{"compound": "orthorhombic Sr2BiAlSe5", "space_group": "Cmc2_1, No. 36", "method": "r²SCAN+rVV10", "volume [Å³ per atom]": 27.3}
{"compound": "CsMo3Se3", "space_group": "P63/m", "method": "r²SCAN+rVV10", "theoretical band gap [eV]": 0.00}